Calculated properties

[ωB97M-V//ωB97X-D3(BJ)] gaseous SnCl3(hfac), name: trichloro(hexafluoroacetylacetonato)tin (remark: not checked against measurements): vertical ionization potential = 10.67 eV, first adiabatic ionization energy = 9.90 eV, vertical first electron affinity = 2.13 eV, AEA = 2.87 eV, vertical detachment energy of the anion = 3.49 eV
[B2GP-PLYP-D3(BJ)//ωB97X-D3(BJ)] gaseous Te(NH2)(OtBu), name: amido(tert-butoxo)tellurium (remark: not checked against measurements): vertical ionization potential = 7.91 eV, first adiabatic ionization energy = 7.51 eV, AEA = 0.66 eV, vertical detachment energy of the anion = 2.28 eV
[B2GP-PLYP-D3(BJ)//ωB97X-D3(BJ)] gaseous WCl5(NMe3), name: pentachloro(trimethylamine)tungsten (remark: not checked against measurements): vertical ionization potential = 7.78 eV, first adiabatic ionization energy = 7.69 eV, vertical first electron affinity = 2.76 eV, AEA = 3.06 eV, vertical detachment energy of the anion = 3.23 eV
[B2GP-PLYP-D3(BJ)//ωB97X-D3(BJ)] gaseous Fe(C2Me2)(CO)4, name: (2-butyne)tetracarbonyliron (remark: not checked against measurements; the double hybrid and the other functionals disagree): vertical ionization potential = 9.01 eV, first adiabatic ionization energy = 8.44 eV
[B2GP-PLYP-D3(BJ)//ωB97X-D3(BJ)] gaseous As(iPr)3, name: triisopropylarsine: vertical ionization potential = 7.92 eV, first adiabatic ionization energy = 7.31 eV
[r2SCAN-D4//ωB97X-D3(BJ)] gaseous MgCp2(NH3), name: amminebis(cyclopentadienyl)magnesium (remark: not checked against measurements): vertical ionization potential = 7.03 eV, first adiabatic ionization energy = 6.88 eV
[CCSD(T)//ωB97X-D3(BJ)] gaseous InMe2(SiMe3), name: dimethyl(trimethylsilyl)indium (remark: not checked against measurements): vertical ionization potential = 8.14 eV, first adiabatic ionization energy = 7.30 eV, AEA = 0.52 eV, vertical detachment energy of the anion = 1.15 eV
[PBE0-D3(BJ)//ωB97X-D3(BJ)] gaseous W(PF3)4, name: tetrakis(trifluorophosphine)tungsten (remark: not checked against measurements): vertical ionization potential = 8.78 eV, first adiabatic ionization energy = 8.21 eV, vertical first electron affinity = 2.26 eV, AEA = 2.61 eV, vertical detachment energy of the anion = 2.94 eV